[r²SCAN] Zr2Fe3Al in P6_3/mmc: maximum local spin magnetic moment μ_spin within a sphere = 2.33 μB, energy change from the most favourable altermagnetic order to the most favourable competing order = -302 meV per magnetic atom